Within DD-RSH-CAM, a silver substitutional on tin (Ag_Sn) in rutile SnO₂ is found to have a shortest Ag–O separation, defect charge -2 of 2.13 Å and a distance of the Ag atom from the lattice site, charge -2 of 0.00 Å.